Computed values

We ran SevenNet-0 (machine-learned potential) on Ba3Tl2P4 [C2/c] and found that its volume is 32.0 Å^3/atom. We ran TASK on Cs4Hg2AsSb [Amm2] (remark: doubtful: the gap is so narrow that the bands may be crossed or inverted) and found that its calculated minimum direct band gap is 0.102 eV.